Computed values

CH3OH* → CH3O* + H* on Ir(111) precovered with 1.9 hfac nm⁻² (1.61 nm² cell, hfac: hexafluoroacetylacetonate) was studied in harmonic transition-state theory on r2SCAN+rVV10//rev-vdW-DF2 (remark: the same calculation in rev-vdW-DF2 missed its lab check on clean surfaces' barriers; the barrier may be too high, as the path starts above the reactants' lowest state; any barrier to entering the layer is left out), where its log10 of the reaction probability per collision from the gas (300 °C, if the layer doesn't block it) equals -2.2.